AM05 predicts that La<sub>2</sub>MgZnN (No. 123) has a D(E) averaged from about 0.2 eV below to about 0.2 eV above E<sub>F</sub> of 0.710 states/eV per atom.

r2SCAN meta-GGA predicts that CSi2Ge2 (Cm) has a D(E) averaged from about 0.2 eV below to about 0.2 eV above E<sub>F</sub> of 0.050 states/eV per atom.

DFT (PBEsol) predicts that Cd<sub>4</sub>S<sub>2</sub>SeTe (No. 38) (remark: doubtful: the gap is so narrow that the bands may be inverted) has a hole effective mass m<sub>h</sub>* harmonically averaged over directions of 0.160 m0.

HSE06 hybrid DFT gives Na<sub>2</sub>Pt<sub>2</sub>P<sub>2</sub>SO<sub>7</sub> (No. 8) a calculated band gap E<sub>g</sub> of 3.51 eV.

r2SCAN meta-GGA gives Al<sub>7</sub>PAs<sub>6</sub> (No. 160) a calculated density of 3.523 g/cm3, a ⟨d<sub>NN</sub>⟩ of 2.438 Å, a lattice constant a of 3.995 Å, a cell parameter along the c axis of 68.49 Å and an average Al-site bond length (4 nearest neighbors) of 2.446 Å.

DFT (PBEsol) predicts that CaAg<sub>2</sub>Se<sub>2</sub> (No. 139) has a second-order elastic constant C<sub>11</sub> of 105.6 GPa, a second-order elastic constant C<sub>12</sub> of 46.90 GPa, a second-order elastic constant C<sub>13</sub> of 40.32 GPa, a second-order elastic constant C<sub>33</sub> of 126.0 GPa and a second-order elastic constant C<sub>44</sub> of -3.20 GPa.

r2SCAN meta-GGA gives GeC (P42/mnm) (remark: without LO-TO splitting) a highest Γ-point phonon frequency of 816 cm-1.

DFT-LDA gives CuZnAs (No. 186) a lowest optical-branch frequency at the BZ center (negative for an imaginary mode) of 27.40 cm-1.

DFT (PBEsol) gives PtNiGe<sub>2</sub>Si<sub>2</sub> (No. 166) (+2.4% uniaxial deformation along [0001]) a volume per atom of 15.7 A^3/atom.

HSE06 hybrid DFT predicts that In<sub>5</sub>Al<sub>3</sub>As<sub>8</sub> (No. 8) has a lowest optical-branch frequency at the BZ center (negative for an imaginary mode) of 41.50 cm-1.

r2SCAN meta-GGA gives La<sub>2</sub>PTe (No. 123) a formation energy from the elements of -1.79 eV/atom.

SevenNet-0 (machine-learned potential) gives BaTiAs<sub>2</sub>O<sub>8</sub> (No. 147) (remark: without LO-TO splitting) a highest Γ-point phonon frequency of 896 cm-1.

HSEsol gives Ti<sub>5</sub>NbC<sub>2</sub>N<sub>4</sub> (No. 38) a calculated band gap E<sub>g</sub> of 0.00 eV.

DFT (PBEsol) gives K<sub>5</sub>AgO<sub>2</sub>S (No. 123) (lattice parameters set to K<sub>5</sub>AuO<sub>2</sub>S values) a ⟨d<sub>NN</sub>⟩ of 2.482 Å and an average Ag-site bond length (2 nearest neighbors) of 1.988 Å.

r2SCAN meta-GGA predicts that Ca<sub>4</sub>CuZn (No. 123) has a volume per atom of 29.3 A^3/atom.

DFT (PBEsol) predicts that SrHN (No. 63) (remark: doubtful) has an orientationally averaged electronic relative permittivity ε<sub>r</sub>,∞ of 4.529 and a long-wavelength refractive index n<sub>∞</sub> averaged over polarisation directions of 2.128.

r2SCAN meta-GGA predicts that Ba2LaFeO6 (Fm-3m) (on the lattice of Ba2ScFeO6) has a lowest optical-branch frequency at the BZ center (negative for an imaginary mode) of -49.54 cm-1.

DFT (PBEsol) gives LuScAs<sub>2</sub>O<sub>8</sub> (No. 82) a formation energy from the elements of -2.36 eV/atom.

HSE06 hybrid DFT predicts that Mg5HgS2Se2Te2 (P1) has a calculated minimum direct band gap of 2.279 eV.

PET-OMat-S (machine-learned potential) predicts that MnRuCoAl (No. 216) has an isotropic shear modulus μ (Hill approximation) of 109.2 GPa, an E<sub>VRH</sub> of 279.6 GPa, a second-order elastic constant C<sub>11</sub> of 308.2 GPa, a second-order elastic constant C<sub>12</sub> of 164.7 GPa, a second-order elastic constant C<sub>44</sub> of 144.6 GPa and a Hill-averaged Poisson ratio of 0.281.

BEEF-vdW predicts that Ba<sub>2</sub>Pt<sub>3</sub>Ga (No. 25) has a volume per atom of 27.2 A^3/atom.

DFT (PBEsol) predicts that CsLiTe (No. 129) has a θ<sub>D</sub>^el of 152.8 K.

SevenNet-l3i5 (machine-learned potential) gives HfNbInC (P-3m1) a second-order elastic constant C<sub>44</sub> of 49.84 GPa, a Hill-averaged Poisson ratio of 0.316, a speed of sound (longitudinal, polycrystalline) of 4.577 km/s, a S-wave velocity of the polycrystalline material of 2.373 km/s and a θ<sub>D</sub>^el of 307.6 K.

HSE06 hybrid DFT gives NaGeCl3 (R3c) (+2.25% biaxial strain in the (0001) plane, other dimensions held) a calculated band gap E<sub>g</sub> of 5.02 eV.